Calculated properties

| Crystal | Case | Theory | Remark | Result |
|---|---|---|---|---|
| amorphous indium gallium zinc oxide with an atomic ratio of In:Ga:Zn = 2:1:1 | In atom (bonded to 5 O at 2.07 to 2.18 Å), no defects, quench #2 | HSE06 on r2SCAN geometries | such values missed their lab check, which had only other elements; a learned potential made the glass | quadrupole coupling C_Q of ¹¹⁵In 144 MHz |
| Pca2_1 ZrO₂ (100) slab in vacuum (7 cation layers) | without surface passivation, polar axis along [001] | r2SCAN on r2SCAN+rVV10 geometries | not checked against measurements | surface energy (mean of both faces) 1.51 J/m2; energy relative to the bulk monoclinic (P21/c) phase 396.1 meV per cation; energy of the crystal that it was cut from relative to the bulk monoclinic (P21/c) phase 50.0 meV per cation; magnitude of the difference between its faces' vacuum levels 0.01 eV |